| crystal | space group | system | method | calculated band gap [eV] | experiment |
|---|---|---|---|---|---|
| Ga2AsSb | P-4m2, #115 | biaxial ε_∥ = +2.25%, (001) plane | WC | 0.0 | unstrained GaAs0.5Sb0.5 (alloy, F-43m): band gap = 0.81 eV |